Calculated properties

[r2SCAN] monoclinic hafnium dioxide, N interstitial defect (N_{i}), in the q = +1 charge state (remark: such values missed their lab check, which had only other elements; the frozen core may make Hf's shifts 10 to 20% too large): initial-state chemical shift of the hafnium 4f binding energy for one atom 2.2 Å from the centre of the defect, referenced to the perfect lattice = 0.19 eV, initial-state chemical shift of the hafnium 4f binding energy for one atom 2.4 Å from the centre of the defect, referenced to the perfect lattice = 0.19 eV, Hf 4f ΔBE (initial state, defective minus perfect crystal, 2-atom average at 3.0 Å from the defect center) = 0.40 eV, initial-state chemical shift of the hafnium 4f binding energy for one atom 3.1 Å from the centre of the defect, referenced to the perfect lattice = 0.19 eV, initial-state chemical shift of the hafnium 4f binding energy for one atom 3.5 Å from the centre of the defect, referenced to the perfect lattice = 0.38 eV
[r2SCAN] ordered Hf0.5Zr0.5O2 (Pc), H interstitial defect adjacent to a missing Zr atom (H_{i}–v_{Zr}), -3 charge state, polar o-phase, Hf and Zr ordered on alternate (001) planes (remark: such values missed their lab check, which had only other elements; the frozen core may make Hf's shifts 10 to 20% too large): initial-state chemical shift of the hafnium 4f binding energy for one atom 3.2 Å from the centre of the defect, referenced to the perfect lattice = -0.27 eV, initial-state chemical shift of the hafnium 4f binding energy for one atom 3.4 Å from the centre of the defect, referenced to the perfect lattice = -0.59 eV, initial-state chemical shift of the hafnium 4f binding energy for one atom 3.7 Å from the centre of the defect, referenced to the perfect lattice = -0.72 eV, initial-state chemical shift of the hafnium 4f binding energy for one atom 3.8 Å from the centre of the defect, referenced to the perfect lattice = -0.53 eV